{"compound": "InBi4Se7", "space_group": "P-3m1", "system": "neutral V_Bi (site 1 of 2), 36-atom cell", "method": "r2SCAN+SOC", "remark": "doubtful: the average over energy may be far from the value at the Fermi level itself, and can even change the other way", "density of states N(E) averaged over approximately E_F ± 0.4 eV [states/eV per atom]": 0.123}
{"compound": "Hf2Pt2Se3Te5", "space_group": "P1", "method": "r2SCAN+rVV10", "density of states N(E) averaged over approximately E_F ± 0.4 eV [states/eV per atom]": 0.173}
{"compound": "W3GeSi5", "space_group": "Fmm2", "method": "HSE12s", "density of states N(E) averaged over approximately E_F ± 0.4 eV [states/eV per atom]": 0.080}
{"compound": "BaIn4Ga3", "space_group": "P4/mmm", "method": "r2SCAN", "density of states N(E) averaged over approximately E_F ± 0.4 eV [states/eV per atom]": 0.309}
{"compound": "MgLa4Zn", "space_group": "P4/mmm", "method": "r2SCAN", "density of states N(E) averaged over approximately E_F ± 0.4 eV [states/eV per atom]": 1.171}
{"compound": "TiMnRuSi", "space_group": "F-43m", "system": "Ga substituting for Si, 1 in 8", "method": "r2SCAN", "density of states N(E) averaged over approximately E_F ± 0.4 eV [states/eV per atom]": 0.601, "spin polarisation near the Fermi level [%]": -73.72, "total magnetization of the cell [Bohr magnetons]": 8.864, "largest local magnetic moment (spin contribution) [Bohr magnetons]": 2.240}
{"compound": "MgRh2Ga4", "space_group": "P4_2/mnm", "system": "neutral Mg_Rh, 28-atom cell", "method": "r2SCAN", "density of states N(E) averaged over approximately E_F ± 0.4 eV [states/eV per atom]": 0.330}
{"compound": "Ti5Ge2Si", "space_group": "Fmmm", "system": "Bi_Si, 1 in 4", "method": "LDA", "density of states N(E) averaged over approximately E_F ± 0.4 eV [states/eV per atom]": 1.089}
{"compound": "Mg2IrSi2", "space_group": "P4/mbm", "system": "neutral V_Ir, 40-atom cell", "method": "LAK", "density of states N(E) averaged over approximately E_F ± 0.4 eV [states/eV per atom]": 0.185}
{"compound": "Sc3RuAg2", "space_group": "P4/mmm", "system": "neutral V_Sc (14-fold site), 24-atom cell", "method": "SG4", "density of states N(E) averaged over approximately E_F ± 0.4 eV [states/eV per atom]": 0.636}
{"compound": "TaSn3SSe7", "space_group": "P3m1", "system": "Te_S, 1 in 4", "method": "r2SCAN+D3(BJ)-ATM", "density of states N(E) averaged over approximately E_F ± 0.4 eV [states/eV per atom]": 0.194}
{"compound": "Sn3Ge8Si3", "space_group": "P1", "method": "HSE06", "density of states N(E) averaged over approximately E_F ± 0.4 eV [states/eV per atom]": 0.027}